scalar-relativistic r2SCAN gives the P + Ni system (two neutral atoms in free space) (lowest electronic state identified) a highest occupied orbital energy (1.1 Å apart) of -5.49 eV, a highest occupied orbital energy (1.2 Å apart) of -5.19 eV, a highest occupied orbital energy (1.3 Å apart) of -5.04 eV, a highest occupied orbital energy (1.4 Å apart) of -4.96 eV, a highest occupied orbital energy (1.5 Å apart) of -4.92 eV and a highest occupied orbital energy (1.6 Å apart) of -4.92 eV.